DFT (LDA) run on ZrSSe (No. 187), antimony on the selenium site, 1 in 8 finished: mean density of states in a window of roughly ±0.4 eV centred on E_F = 0.501 states/eV per atom
PET-MAD-S 1.6 (machine-learned potential) run on TiTaNbC3 (No. 107), (110)-oriented surface, 6.7 Å film finished: γ_surf = 1.7 J m-2
DFT (PBEsol) run on Zn3CdS4 (P-43m) finished: Θ_D (elastic) = 309.1 K
DFT (PBE) run on B20 NiSi (P213), (001) surface, 4.5 Å film finished: γ_surf = 0.9 J m-2
PBE+U run on MgCoGeO4 (No. 74), tin on the germanium site, 1 in 4 finished: total spin moment m_s of the cell = 0.000 μ_B, maximum spin magnetic moment on a single atom = 2.729 μ_B
optB88-vdW run on HfWTi2O8 (Cmm2) finished: mean density of states in a window of roughly ±0.4 eV centred on E_F = 0.410 states/eV per atom, near-E_F spin polarization = 29.02 %, maximum spin magnetic moment on a single atom = 0.563 μ_B
DFT (r2SCAN) run on AgAu4CuSn6 (No. 146) finished: volume per atom = 22 Å³ per atom
DFT (PBE) run on AlScInN3 (No. 156), neutral missing nitrogen atom (next to 3 In and 3 Sc), 24-atom cell finished: total spin moment m_s of the cell = 0.945 μ_B, maximum spin magnetic moment on a single atom = 0.138 μ_B